Computed values

Zr3Fe2Ge4 in C2/m / r2SCAN / log moment slope with log volume: 1.72 / hydrostatic bulk modulus: 129 GPa